First-principles data

[HSE06] wurtzite AlN (P6_3mc), Zn–vacancy complex (Zn_Al–v_N), charge -1, spin 1/2, about Cs symmetry, nucleus: Zn with 3 N at 2.03 to 2.09 Å, part of the defect, 2.86 Å from the atom with the most spin: CQ(⁶⁷Zn) = 12.1 MHz, EFG asymmetry parameter η = 0.36, Voronoi spin population of the atom = 0.083 electrons, site-projected net spin of s character (PAW sphere) = 0.014 electrons, net p-electron spin within the atom's projector augmented-wave sphere = 0.015 electrons, integrated d spin density inside the atomic PAW sphere = 0.009 electrons
[DD-PBE0 on HSE06 geometries] B4 ZnO, Ag–Si complex (Ag_Zn–Si_Zn), charge +2, spin 1/2, about C1 symmetry, nucleus: Zn with 4 O at 1.96 to 1.98 Å, 3.1 Å from the atom with the most spin (remark: the sign means little, as η is near 1): CQ(⁶⁷Zn) = -5.46 MHz
[PBEsol on HSE06 geometries] monoclinic InGaZnO4 (P2/m), Ir at the Ga position, Ga and Zn ordered in rows, charge 0, spin 1, about Cs symmetry, nucleus: Zn with 4 O at 1.96 to 2.00 Å, 3.44 Å from the atom with the most spin, mean of 2 alike: CQ(⁶⁷Zn) = 5.33 MHz, Voronoi spin population of the atom = 0.016 electrons
[PBEsol on HSE06 geometries] zinc-blende GaP, Zn–Zn complex (Zn_Ga–Zn_Ga), charge -1, spin 1/2, about C2v symmetry, nucleus: Zn with 4 P at 2.35 to 2.39 Å, part of the defect, 2.39 Å from the atom with the most spin, mean of 2 alike (remark: probably depends on the cell's size): CQ(⁶⁷Zn) = 7.99 MHz, Voronoi spin population of the atom = 0.028 electrons